DFT results

When Sr2CdReO6 (Fm-3m) is calculated with PBE, the density is 6.589 g cm⁻³, the mean NN distance is 2.160 Å, the lattice constant a is 8.313 Å and the mean Cd-site bond distance (CN = 6) is 2.230 Å.
We ran PBEsol on CaSn3Se2S2 (P4/mmm) (+2% biaxial strain in the (001) plane) and found that its ε_zz (z normal to the (001) plane) is -0.476 %.
When Ba2LaSbO6 (R-3) is calculated with MACE-MPA-0+D3(BJ) (machine-learned potential), the average volume per atom is 16.3 Å^3/atom.
When DyMn2CoGe2 (P6/mmm) is calculated with PBE, the lattice constant a is 9.159 Å and the c is 3.910 Å.
When LiPbN (P42/mmc) (at 4.5 GPa) is calculated with r2SCAN+rVV10, the electronic DOS in a window of about ±0.2 eV centered on the Fermi energy is 0.217 states/eV per atom.
We ran rev-vdW-DF2 on HfVSSe3 (P3m1) and found that its magnetization M is 0.17 μB per atom.
When BaPbAl4Te8 (P422) (+3% biaxial strain in the (001) plane) is calculated with SevenNet-l3i5 (machine-learned potential), the strain energy per atom is 8.339 meV atom⁻¹ and the average in-plane stress (σ_xx + σ_yy)/2 (tensile > 0) is 1.208 GPa.
Experimentally, RuO2 (P42/mnm) has a formation enthalpy of -305 kJ/mol, or -1.054 eV/atom. When modified-fluorite ruthenium oxide is calculated with PBE, the formation enthalpy is -1.01 eV per atom.